Computed values

| Compound | Case | Method | Remark | Result |
|---|---|---|---|---|
| free-standing Hf0.5Zr0.5O2 slab (parent phase: tetragonal P42/nmc, orientation: (001), cation layers: 6) | indexed on a 3.6 × 3.6 × 5.2 Å cell, Hf and Zr in alternate planes, with 2 H2O taken up on each face per 26 Å² cell | HSE06 on r2SCAN+rVV10 geometries | this method missed its lab check; it may have no barrier to the lower form; sensitive to the arrangement of H; only metastable; the k-mesh can miss a band edge | IP (bulk VBM, average of both sides) 7.29 eV |
| a free-standing (010) film of 6 cation layers cut from polar orthorhombic (Pca21) HfO2 | polar axis c, with 3 H2O taken up on each face per 26 Å² cell | r2SCAN+rVV10 | not checked against measurements; some molecules are loosely bound and turn easily; sensitive to the arrangement of H; the k-mesh can miss a band edge | IE (higher-E_vac face) 6.51 eV; depth of the valence band maximum below the lower of the two surface vacuum levels 6.47 eV; electron affinity (EA) at the higher-vacuum-level face 1.47 eV; E_EA on the low-vacuum-level side of the slab 1.43 eV; theoretical VBM–CBM gap (counting any surface states) 5.04 eV |
| M-phase (P21/c) ZrO2 (010) film with 6 layers of metal ions and vacuum on both sides | at -1.5% biaxial strain, bare | r2SCAN+rVV10 | not checked against measurements; the k-mesh can miss a band edge | ionisation potential averaged over the two faces 8.27 eV; χ (mean of both faces) 4.25 eV; theoretical VBM–CBM gap (counting any surface states) 4.02 eV |